Simulation summary

SrLa2Rh9 (R-3m), Va_Rh^{0} defect (site 3 of 3), supercell of 36 atoms | r2SCAN+D3(BJ)-ATM+SOC | density of electronic states g(E) within roughly 0.4 eV on either side of the Fermi level: 0.970 states/eV per atom
NdAlH6 (R-3m) | SCAN+rVV10 | density of electronic states g(E) within roughly 0.4 eV on either side of the Fermi level: 0.355 states/eV per atom | spin polarization near the Fermi level: 99.30 % | highest spin magnetic moment among all atomic sites: 2.652 μ_B
α-Ta2C (P-3m1), Pb_Ta defect, site fraction 1/18 | HSE06 hybrid DFT | density of electronic states g(E) within roughly 0.4 eV on either side of the Fermi level: 0.214 states/eV per atom
TiCoPdGa (I-4m2), Co_Pd^{0} defect, supercell of 32 atoms | r2SCAN-L (remark: doubtful: the average over energy may be far from the value at the Fermi level itself, and can even change the other way) | density of electronic states g(E) within roughly 0.4 eV on either side of the Fermi level: 0.524 states/eV per atom